First-principles data

Within r²SCAN, an O atom (neighbours Ga at 1.88 Å (which has 4 O), Ga at 1.92 Å (3 O), Ga at 1.96 Å (5 O); 5.45 Å from the defect) at an O vacancy holding one H (charge 0; as H on metal; the missing O was bonded to 1 In and 2 Ga; nearest metals Ga at 1.8 Å, Ga at 2.2 Å, In at 2.4 Å, In at 3.2 Å and In at 3.7 Å) in a-InGaZnO4 obtained at a quenching rate of 3 K ps⁻¹ (remark: not checked against measurements; a learned potential made the glass; it may ionize in a larger cell; this form is never the stable one in HSE06) is found to have a one-third of the trace of the ¹⁷O hyperfine tensor of -92.0 MHz, a smallest-magnitude ¹⁷O A-tensor principal component of -81.0 MHz, an intermediate-magnitude ¹⁷O A-tensor principal component of -82.0 MHz and a largest-magnitude ¹⁷O A-tensor principal component of -114 MHz.